Simulation summary

PBEsol predicts that Sc2Al3SiGe [Cm, No. 8] has a density of electronic states g(E) within roughly 0.4 eV on either side of the Fermi level of 0.307 states/eV per atom, a Voigt–Reuss–Hill shear modulus of 70.77 GPa, a Hill-averaged Young's modulus of 170.7 GPa, a maximum zone-centre phonon frequency ω_max of the modelled cell of 384.2 cm^-1, an energy relative to the composition-weighted average of Sc2Al3Ge2 and Sc2Al3Si2 in their C2/m forms of 3.005 meV per atom and a Poisson's ratio (Hill) of 0.206.
WC gives LaRh2CoGa4(11-20) surface [R-3m, No. 166] (10.4 Å film) (remark: doubtful: it includes the strain energy of another functional's geometry) a surface energy of 1.54 J/m².
PBEsol gives Zr5Ru4Ni [P4/mmm, No. 123] (remark: without LO-TO splitting) an ω_max(Γ) of 266 cm^-1.
r2SCAN gives LaFe(11-20) surface [R-3m, No. 166] (3.9 Å film) a net magnetization of 0.82 μ_B/atom.
r²SCAN+D3(BJ) predicts that bismuth on the tellurium site in Hf3S5Te [P3m1, No. 156] (1 in 4) has a substitution energy of 1.44 eV.
TPSS predicts that Zr2Ta3Fe [R-3m, No. 166] has a density of electronic states g(E) within roughly 0.4 eV on either side of the Fermi level of 0.843 states/eV per atom.
LDA predicts that Ag9GaSn17 [I4mm, No. 107] has a density of electronic states g(E) within roughly 0.4 eV on either side of the Fermi level of 0.389 states/eV per atom.
PBEsol predicts that the (110) surface of Ag3Br2Cl2 [P-1] (9.2 Å film) has a work function of 6.14 eV.
r2SCAN predicts that the (110) surface of Pd2Au2Cu [C2/m] (3.5 Å film) has an average nearest-neighbor distance of 2.556 Å, an extent of the slab's atomic coordinates along the surface normal of 2.898 Å and a shortest interatomic contact of 2.487 Å.
vdW-DF predicts that Ta2NbAsP2(010) surface [Amm2, No. 38] (14.9 Å film) has a density of electronic states g(E) within roughly 0.2 eV on either side of the Fermi level of 0.341 states/eV per atom.
PET-OMAD-S (machine-learned potential) predicts that the neutral silicon vacancy in Ge2Si [I4_1/amd, No. 141] (30-atom cell, Ge-rich) has a formation energy of 2.35 eV.
EAM (force field) predicts that Ta2Mo5 [R-3m, No. 166] has a Voigt–Reuss–Hill shear modulus of 104.5 GPa, a Hill-averaged Young's modulus of 274.1 GPa, an elastic stiffness constant C11 of 385.2 GPa, an elastic stiffness constant C12 of 175.5 GPa, an elastic stiffness constant C13 of 170.4 GPa and an elastic stiffness constant C33 of 376.8 GPa.